DFT results

| Compound | Case | Functional | Result |
|---|---|---|---|
| isolated neutral Ag–La atom pair | lowest electronic state found, spin-unrestricted | scalar-relativistic r²SCAN | S² expectation value at an internuclear distance of 2.4 Å 2.01 |
| isolated neutral S–Mn atom pair | lowest electronic state found, spin-unrestricted | scalar-relativistic r²SCAN | S² expectation value at an internuclear distance of 0.2 Å 0.77; S² expectation value at an internuclear distance of 0.25 Å 0.77; S² expectation value at an internuclear distance of 0.3 Å 0.77; S² expectation value at an internuclear distance of 0.35 Å 0.76; S² expectation value at an internuclear distance of 0.4 Å 3.75; S² expectation value at an internuclear distance of 0.45 Å 3.75 |
| isolated neutral O–Ti atom pair | lowest electronic state found, spin-unrestricted | scalar-relativistic r²SCAN | S² expectation value at an internuclear distance of 0.4 Å 0.00; S² expectation value at an internuclear distance of 0.45 Å 2.00; S² expectation value at an internuclear distance of 0.5 Å 2.00; S² expectation value at an internuclear distance of 0.6 Å 6.00; S² expectation value at an internuclear distance of 0.7 Å 2.00; S² expectation value at an internuclear distance of 0.8 Å 2.00 |
| isolated neutral B–V atom pair | lowest electronic state found, spin-unrestricted | scalar-relativistic r²SCAN | S² expectation value at an internuclear distance of 1.4 Å 2.02; S² expectation value at an internuclear distance of 1.5 Å 2.04; S² expectation value at an internuclear distance of 1.6 Å 2.10 |
| an isolated pair of neutral Ba and Ir atoms | lowest electronic state found, spin-unrestricted | scalar-relativistic r²SCAN | S² expectation value at an internuclear distance of 1.5 Å 0.76; S² expectation value at an internuclear distance of 1.6 Å 0.76; S² expectation value at an internuclear distance of 1.8 Å 0.76; S² expectation value at an internuclear distance of 2 Å 0.76; S² expectation value at an internuclear distance of 2.2 Å 0.76 |
| isolated neutral Ti–Hg atom pair | lowest electronic state found, spin-unrestricted | scalar-relativistic r²SCAN | S² expectation value at an internuclear distance of 0.3 Å 2.01; S² expectation value at an internuclear distance of 0.35 Å 2.01; S² expectation value at an internuclear distance of 0.4 Å 2.01; S² expectation value at an internuclear distance of 0.45 Å 2.01; S² expectation value at an internuclear distance of 0.5 Å 2.02; S² expectation value at an internuclear distance of 0.6 Å 6.01 |
| an isolated pair of neutral Nb and La atoms | lowest electronic state found, spin-unrestricted | scalar-relativistic r²SCAN | S² expectation value at an internuclear distance of 1.4 Å 1.01; S² expectation value at an internuclear distance of 1.5 Å 1.01; S² expectation value at an internuclear distance of 1.6 Å 1.01; S² expectation value at an internuclear distance of 1.8 Å 1.01; S² expectation value at an internuclear distance of 2 Å 1.01; S² expectation value at an internuclear distance of 2.2 Å 2.41 |
| isolated neutral Ca–Ge atom pair | lowest electronic state found, spin-unrestricted | scalar-relativistic r²SCAN | S² expectation value at an internuclear distance of 0.5 Å 6.02; S² expectation value at an internuclear distance of 0.6 Å 6.01; S² expectation value at an internuclear distance of 0.7 Å 6.01; S² expectation value at an internuclear distance of 0.8 Å 6.01; S² expectation value at an internuclear distance of 0.9 Å 2.01; S² expectation value at an internuclear distance of 1 Å 0.00 |